DFT results

crystal, symmetry, theory, result
Mg3In2Sn, #65, r2SCAN, unscreened free-electron (Drude) plasma energy 8.45 eV; lowest unscreened intraband plasma energy over electric-field directions 7.95 eV; first (lowest) plasmon energy 11.82 eV; plasmonic quality factor −ε1/ε2 at 633 nm 1.1; absorptance averaged over the solar spectrum in the opaque limit 14 %; T_lum (film thickness 10 nm) 17 %
TiTa2Al, #123, r2SCAN, unscreened free-electron (Drude) plasma energy 4.03 eV; lowest unscreened intraband plasma energy over electric-field directions 3.63 eV; first (lowest) plasmon energy 19.22 eV; plasmonic quality factor −ε1/ε2 at 633 nm 0.09; absorptance averaged over the solar spectrum in the opaque limit 40 %; T_lum (film thickness 10 nm) 21 %
La2NiGa7, #99, r2SCAN, unscreened free-electron (Drude) plasma energy 3.29 eV; lowest unscreened intraband plasma energy over electric-field directions 2.25 eV; first (lowest) plasmon energy 13.65 eV; plasmonic quality factor −ε1/ε2 at 633 nm 0.09; absorptance averaged over the solar spectrum in the opaque limit 37 %; T_lum (film thickness 10 nm) 18 %
Ni6Cu5As, #71, r2SCAN, unscreened free-electron (Drude) plasma energy 4.64 eV; lowest unscreened intraband plasma energy over electric-field directions 3.94 eV; plasmonic quality factor −ε1/ε2 at 633 nm 0.46; absorptance averaged over the solar spectrum in the opaque limit 35 %; T_lum (film thickness 10 nm) 27 %; width of the hyperbolic region 0.00 eV
ZrNb2AlB8, #191, r2SCAN, unscreened free-electron (Drude) plasma energy 5.18 eV; lowest unscreened intraband plasma energy over electric-field directions 4.41 eV; first (lowest) plasmon energy 22.60 eV; plasmonic quality factor −ε1/ε2 at 633 nm 0.00; absorptance averaged over the solar spectrum in the opaque limit 41 %; T_lum (film thickness 10 nm) 22 %
Rh5Zn4Si, #123, r2SCAN, unscreened free-electron (Drude) plasma energy 5.16 eV; lowest unscreened intraband plasma energy over electric-field directions 3.79 eV; first (lowest) plasmon energy 19.56 eV; plasmonic quality factor −ε1/ε2 at 633 nm 0.17; absorptance averaged over the solar spectrum in the opaque limit 40 %; T_lum (film thickness 10 nm) 30 %
Sr2RhPdIn4, Amm2, r2SCAN, unscreened free-electron (Drude) plasma energy 4.29 eV; lowest unscreened intraband plasma energy over electric-field directions 3.73 eV; first (lowest) plasmon energy 11.27 eV; plasmonic quality factor −ε1/ε2 at 633 nm 0.12; absorptance averaged over the solar spectrum in the opaque limit 41 %; T_lum (film thickness 10 nm) 32 %
ScRhZn11, #12, r2SCAN, unscreened free-electron (Drude) plasma energy 4.45 eV; lowest unscreened intraband plasma energy over electric-field directions 4.30 eV; first (lowest) plasmon energy 12.70 eV; plasmonic quality factor −ε1/ε2 at 633 nm 0.34; absorptance averaged over the solar spectrum in the opaque limit 34 %; T_lum (film thickness 10 nm) 24 %